First-principles data

We ran TASK on r2SCAN geometries on the I2 stacking fault on (0001) in gallium(III) nitride in #186 (2% biaxial compressive strain in the plane, periodic repeat of 47 Å) (remark: not checked against measurements) and found that its calculated band-gap shrinkage is 0.055 eV, its VBM shift relative to the perfect crystal is 0.024 eV and its E$_{CBM}$ − E$_{CBM}$(perfect crystal) is -0.030 eV.

We ran HSE06 on r2SCAN geometries on the antiphase boundary on (110) in boron arsenide in #216 (laterally shifted from the ideal geometry, 3% out-of-plane compression, constant-stress work term included, 30 Å between periodic faults) (remark: not checked against measurements) and found that its calculated band-gap shrinkage is 0.307 eV, its VBM shift relative to the perfect crystal is 0.023 eV, its E$_{CBM}$ − E$_{CBM}$(perfect crystal) is -0.284 eV and its calculated band gap of the perfect crystal is 1.530 eV.

When the inclusion of four hexagonally stacked layers on (111) in indium(III) antimonide in #216 (for the pair of interfaces, repeat distance 61 Å) is calculated with TASK on r2SCAN geometries (remark: not checked against measurements; a shift away from the gap comes only from the repetition), the calculated band-gap shrinkage is 0.005 eV, the VBM shift relative to the perfect crystal is 0.020 eV and the E$_{CBM}$ − E$_{CBM}$(perfect crystal) is 0.015 eV.

When the coherent twin boundary on (111) in ZnSe in F-43m (a rotation twin, under 3% compressive strain along the plane's normal, counting the work against that constant stress, repeated every 35 Å) is calculated with HSE06 on r2SCAN geometries (remark: not checked against measurements; a shift away from the gap comes only from the repetition), the calculated band-gap shrinkage is -0.014 eV, the VBM shift relative to the perfect crystal is -0.006 eV and the E$_{CBM}$ − E$_{CBM}$(perfect crystal) is 0.008 eV.

We ran HSE06 on r2SCAN geometries on the intrinsic stacking fault on (111) in AlAs in F-43m (under 2% tensile biaxial strain in the plane, repeated every 46 Å) (remark: not checked against measurements; a shift away from the gap comes only from the repetition) and found that its calculated band-gap shrinkage is -0.028 eV, its VBM shift relative to the perfect crystal is -0.002 eV and its E$_{CBM}$ − E$_{CBM}$(perfect crystal) is 0.026 eV.

We ran TASK on r2SCAN geometries on the inversion domain boundary of the type IDB* on (11-20) in aluminum nitride in #186 (image separation of 30 Å) (remark: not checked against measurements) and found that its calculated band-gap shrinkage is 0.099 eV, its VBM shift relative to the perfect crystal is 0.094 eV and its E$_{CBM}$ − E$_{CBM}$(perfect crystal) is -0.005 eV.

We ran TASK on r2SCAN geometries on the extrinsic stacking fault on (0001) in silicon carbide in #186 (image separation of 53 Å) (remark: not checked against measurements) and found that its calculated band-gap shrinkage is 0.688 eV, its VBM shift relative to the perfect crystal is 0.088 eV and its E$_{CBM}$ − E$_{CBM}$(perfect crystal) is -0.600 eV.

When the intrinsic stacking fault on (111) in GaAs in F-43m (repeated every 46 Å) is calculated with HSE06 on r2SCAN geometries (remark: a shift away from the gap comes only from the repetition; may be wrong, to judge by measurements), the calculated band-gap shrinkage is 0.011 eV, the VBM shift relative to the perfect crystal is 0.021 eV and the E$_{CBM}$ − E$_{CBM}$(perfect crystal) is 0.011 eV.